TaSe (R-3m, no. 166) / r2SCAN+D4 / exfoliation energy 18.5 meV/Å²